First-principles data

* C$_5$H$_{10}$N$_2$O$_6$ (P2$_1$, no. 4), at p = 2 GPa: DFT (LDA) computed minimum direct band gap 4.622 eV
* Hf$_5$Hg$_4$Al (P4/mmm, no. 123): MS-B86bl V/N 20.0 A^3/atom
* NbIrGa$_5$ (P4/mmm, no. 123), at p = 5 GPa: DFT (r2SCAN) unit-cell edge length a 4.155 Å, cell parameter along the c axis 6.409 Å, ρ$_{calc}$ 9.511 g/cm^3, ⟨d$_{NN}$⟩ 2.571 Å, shortest Ga nearest-neighbour distance 2.494 Å, distance from Ga to its farthest first-shell neighbor 2.938 Å
* InCuSb (F$\bar{4}$3m, no. 216): DFT-PBEsol (remark: doubtful) mean Fermi speed 9.789 10⁵ m/s
* karrooite (MgTi$_2$O$_5$) (Cmcm, no. 63): DFT (r2SCAN) directionally averaged hole effective mass (harmonic mean) 1.077 m₀
* Ti$_3$VO$_8$ (Immm, no. 71), with the lattice vectors of HfTi$_3$O$_8$: DFT-PBEsol magnetic moment 0.08 μB per atom
* Ti2Fe2Rh2AlGa (P-4m2): hybrid DFT (HSE06) V/N 12.9 A^3/atom
* Mg$_4$ZnCdO$_6$ (C2, no. 5), +1% strain applied along the [010] axis: DFT-PBEsol directionally averaged hole effective mass (harmonic mean) 0.923 m₀, strain energy E$_s$ 0.653 meV atom⁻¹, uniaxial normal stress (compression negative) 2.311 GPa
* Na2Sc2As2O (I4/mmm), +1.2% uniaxial strain along [001]: SevenNet-l3i5 (machine-learned potential) strain energy E$_s$ 0.634 meV atom⁻¹, uniaxial normal stress (compression negative) 0.821 GPa
* Pd$_8$Al (C2/m, no. 12), with the lattice vectors of Au$_8$Al: WC (remark: doubtful) DOS near E$_F$ (about ±0.2 eV) 1.308 states/eV per atom
* HfAuZn$_4$ (P6/mmm, no. 191), -0.8% strain applied along the [0001] axis: DFT (r2SCAN) mean lateral strain ε$_{lat}$ 0.214 %
* InGa4N5 (Cm): MACE-MPA-0 (machine-learned potential) Hill shear modulus 84.74 GPa, Hill-averaged Young's modulus 212.8 GPa, Poisson's ratio (Voigt–Reuss–Hill average) 0.256, hardness (Vickers, empirical estimate) 12.80 GPa, v$_L$ (polycrystal) 6.452 km s⁻¹, polycrystalline shear wave velocity 3.696 km s⁻¹
* Ca$_2$RhAlO$_6$ (C2/m, no. 12): vdW-DF2 DOS near E$_F$ (about ±0.2 eV) 0.574 states/eV per atom, spin polarization around the Fermi energy -12.53 %, largest on-site spin moment 0.527 Bohr magnetons
* Ti$_2$Co$_3$Ga (R$\bar{3}$m, no. 166): hybrid DFT (HSE06) (remark: doubtful: it includes the strain energy of another functional's geometry) E$_{form}$ 0.01 eV per atom
* NiPtSi$_2$ (Pmc2$_1$, no. 26): DFT-PBEsol Θ$_D$ (elastic) 430.5 K
* Ba$_2$TiSnO$_6$ (Fm$\bar{3}$m, no. 225), (001)-plane biaxial strain: -1.5%: SevenNet-l3i5 (machine-learned potential) V/N 13.6 A^3/atom
* MgSn$_2$Se$_3$ (C2/m, no. 12), ordered, space group C2/m: DFT (r2SCAN) (remark: doubtful) directionally averaged hole effective mass (harmonic mean) 0.232 m₀
* Lu2O2Cl5 (Cmmm): DFT-PBEsol DOS near E$_F$ (about ±0.2 eV) 1.532 states/eV per atom
* ZrPd$_5$In (P4/mmm, no. 123): DFT-PBEsol DOS near E$_F$ (about ±0.2 eV) 0.239 states/eV per atom, Hill shear modulus 60.52 GPa, Hill-averaged Young's modulus 160.3 GPa, C11 210.1 GPa, C12 126.2 GPa, C13 127.7 GPa
* Cu$_3$In (Pmmn, no. 59): DFT (r2SCAN) V/N 13.8 A^3/atom
* CaAs (P$\bar{6}$2m, no. 189), +1% strain applied along the [0001] axis: DFT (r2SCAN) mean lateral strain ε$_{lat}$ -0.169 %
* Cd$_5$S$_2$SeTe$_2$ (R$\bar{3}$m, no. 166): DFT-PBEsol V/N 23.1 A^3/atom
* NbV$_4$Ni (F$\bar{4}$3m, no. 216): hybrid DFT (HSE06) DOS near E$_F$ (about ±0.2 eV) 1.025 states/eV per atom
* Ba$_4$SbTe$_2$F (I4/mmm, no. 139): PET-MAD-S 1.6+D3(BJ) (machine-learned potential) C44 14.60 GPa, Poisson's ratio (Voigt–Reuss–Hill average) 0.216, v$_L$ (polycrystal) 3.345 km s⁻¹, polycrystalline shear wave velocity 2.014 km s⁻¹, Θ$_D$ (elastic) 193.6 K